Simulation summary

rutile GeO2, [001]–[100] shear strain: +5.4% by SOGGA => calculated band gap 1.63 eV [lab value: unstrained GeO2 (rutile, P42/mnm): optical gap = 5.35 eV (direct-allowed transition)]
LaAuOS (Cmme, #67) by PBE0 => calculated band gap 2.27 eV
TiSiC2 (P-4m2, #115) by r2SCANh => calculated band gap 1.50 eV
B2PSb (R3m), +4.5% biaxial strain in the (0001) plane by HSEsol => calculated band gap 1.13 eV
Ba2YO4 (I4/mmm, #139) by DFT-LDA => calculated band gap 0.00 eV
Mg3SnS4 (P4/mmm) by TASK => calculated band gap 0.33 eV
Ti4LiAg (P4/mmm, #123) by r2SCAN meta-GGA => calculated band gap 0.00 eV
LaBiTiAlO6 (R3, #146) by PBEsol+SOC => calculated band gap 0.00 eV
CaAuPdGe2 (I-4m2, #119) by r2SCAN meta-GGA => calculated band gap 0.00 eV
CdHgSTe (Pmm2, #25), +0.8% equibiaxial strain in (001) by HSE06 hybrid DFT => calculated band gap 0.33 eV
Ga2AsSb (Cm, #8), uniaxial strain ε = +3% along [100] by r2SCAN meta-GGA => calculated band gap 0.18 eV [lab value: unstrained GaAs0.5Sb0.5 (alloy, F-43m): band gap = 0.81 eV]
BaSiF6 (Fm-3m, #225), +1.5% equibiaxial strain in (001) by GGA-PBEsol => calculated band gap 6.96 eV
Mn8SeTe7 (P3m1, #156) by HSE06 hybrid DFT (remark: not the ground state) => calculated band gap 1.52 eV
ZrTiTe4 (P2/m, #10), [010]–[100] shear strain: +3.6% by vdW-DF3-opt1 => calculated band gap 0.00 eV
GeSi7 (Pmm2, #25), uniaxial strain ε = +1% along [001] by r2SCAN meta-GGA => calculated band gap 0.67 eV
YTiCu2 (P4/mmm, #123), using the YTiRu2 cell parameters by PBEsol+SOC => calculated band gap 0.00 eV